DFT-HSE06 run on MgZnSi [F-43m] finished: mass per unit volume = 3.45 g cm⁻³, energy above the lowest-energy combination of other phases = 70 meV atom⁻¹